Simulation summary

Calculations on K2LiCrSe4 (#70) with r²SCAN+rVV10 yield a Cr 3d PDOS at E_F (states/eV/Cr atom) of 0.96 and a Se 4p PDOS at E_F (states/eV/Se atom) of 0.30.
Calculations on TiIn2 (#65) with r2SCAN yield a plasma frequency ω_p of 3.32 eV, a square root of the mean-square Fermi velocity of 4.41 ×10⁵ m/s, a ρ_0 × λ of 20.8 ×10⁻¹⁶ Ω m², a ħω_p,min of 2.74 eV, a highest plasma frequency ω_p in any direction of 3.63 eV and an electrical resistivity times electron mean free path (ρ·λ) for transport along the best axis of 17.4 ×10⁻¹⁶ Ω m².
With r2SCAN, we obtain for Li3Ca2IrO6 (C2/m) a cohesive energy per atom with spin-orbit coupling (SOC) of 4.84 eV/atom.
With r2SCAN, we obtain for Mg3TaRh4 (#166) a shear elastic modulus of 80.5 GPa, a Young's modulus of 206 GPa, a Poisson's ratio σ of 0.28, a crystal density of 9.22 g/cm^3, a modulus of hydrostatic compression of 158 GPa and an A_U of 0.04.